formula  symmetry  case  theory  electron affinity [eV]
PtTeSe4  P-1  2D form, 1 ML  LDA  4.86
Cd3Zn2S2Se3 (11-20)  R3m  film 8.2 angstroms in thickness  PBEsol  4.17
Cd5SSeTe3  Cm  (010) surface, 6.7 Å film  r2SCAN  3.76
RhSnTe (1 0 0)  P21/c  film 11.8 angstroms in thickness  PBEsol  4.79